Computed values

When the reaction O-H* + SiCl4 + NMe3 → O-SiCl3* + NMe3·HCl (first ligand exchange) on OH-terminated α-cristobalite SiO<sub>2</sub>(101) with 4.9 OH nm⁻² as single silanols (A<sub>cell</sub> = 1.63 nm²) is calculated with HSE06-D3(BJ)//r²SCAN+rVV10, the calculated band gap of the thin slab before the reaction step (surface states included) is 7.75 eV, the ε<sub>HOMO</sub> of the starting slab relative to the vacuum level is -9.19 eV, the vacuum-aligned lowest empty level of the slab before the surface reaction is -1.44 eV, the calculated thin-slab E<sub>g</sub> including surface states after reaction and desorption of any gaseous byproduct is 7.54 eV, the vacuum-aligned highest occupied eigenvalue of the slab in the final state without any gas-phase product is -9.02 eV and the slab ε<sub>LUMO</sub> referenced to the vacuum level (after the step, any evolved gas removed) is -1.48 eV.
When the etch step (*Si)(*SiH)2Si• + SF4(g) → (*Si)(*SiH)2SiF + SF3(g) (the dangling bond taking F from SF4) on Si(110) surface with each topmost Si atom bonded to one H atom (A<sub>cell</sub> = 1.25 nm²) is calculated with r²SCAN+rVV10 (remark: its k-points omit Γ, so the gap may be too wide), the calculated initial thin-slab band gap including surface states is 1.21 eV and the calculated band gap of the thin slab at the transition state, including surface states is 1.06 eV.